First-principles data

1. nickel hydride NiH in Fm-3m, (110) face, 21.1 Å thick film: revPBE surface energy 1.6 J/m2
2. (100) ordered Sn0.5Si0.5O2 surface in P-42_1m, 8.9 Å thick film: vdW-DF-cx (remark: doubtful: it includes the strain energy of another functional's geometry) surface energy 1.3 J/m2